r2SCAN+rVV10 run on Ti3C2Bi (P63/mmc) finished: formation energy = -0.77 eV per atom